DFT results

## SiC [P6₃mc, no. 186], W dopant on the Si sublattice at the C core of the 30° Shockley partial on the basal plane, 4H polytype, Burgers vector 1/3⟨1-100⟩, line along ⟨11-20⟩, glide plane (0001), core structure: glide set, with its core atoms paired along the line, one defect per 12.3 Å of line
r²SCAN results
remark: this method missed its lab check in Si
binding energy to the dislocation (positive if they attract, Fermi level at mid-gap, charge 0 at the core and +1 in the bulk): 1.77 eV
binding energy to the dislocation (positive if they attract, charge +2): 0.67 eV
binding energy to the dislocation (positive if they attract, charge +1): 1.48 eV
binding energy to the dislocation (positive if they attract, charge 0): 1.81 eV

## Si [Fd-3m, no. 227], Zr interstitial at the perfect screw dislocation, Burgers vector 1/2⟨110⟩, line along ⟨110⟩, core structure: glide set, reconstructed with a double period, one defect per 15.4 Å of line
r²SCAN results
remark: this method missed its lab check
binding energy to the dislocation (positive if they attract, Fermi level 0.21 eV above the valence band): 1.55 eV
binding energy to the dislocation (positive if they attract, Fermi level 0.57 eV above the valence band): 1.91 eV

## GaAs [F-43m], Ni on Ga's site at the As core of the Lomer edge dislocation, Burgers vector 1/2⟨110⟩, line along ⟨110⟩, glide plane (001), core structure: 5/7 ring, one defect per 16.0 Å of line
dielectric-dependent r2SCAN hybrid on r2SCAN geometries results
remark: the same calculation in r2SCAN missed its lab check in Si; may be much too strong, as the cell's other dislocations add to the shear; includes the potential of a charged line, which depends on the cell; the crystal between the cell's cores is strongly sheared
binding energy to the dislocation (positive if they attract, charge -1): 0.79 eV

## InP [F-43m], interstitial H at the In core of the 90° Shockley partial, Burgers vector 1/6⟨112⟩, line along ⟨110⟩, glide plane (111), core structure: glide set, with the double-period reconstruction, one defect per 16.7 Å of line
dielectric-dependent r2SCAN hybrid on r2SCAN geometries results
remark: the same calculation in r2SCAN missed its lab check in Si; includes the potential of a charged line, which depends on the cell
binding energy to the dislocation (positive if they attract, charge +1): 1.23 eV

## AlAs [F-43m, no. 216], iron on the aluminum sublattice at the Al-core 30° Shockley partial dislocation, Burgers vector 1/6⟨112⟩, line along ⟨110⟩, glide plane (111), core structure: glide set, with its core atoms paired along the line, one defect per 16.1 Å of line
HSE06 on r2SCAN geometries results
remark: the same calculation in r2SCAN missed its lab check in Si
binding energy to the dislocation (positive if they attract, charge 0): 0.63 eV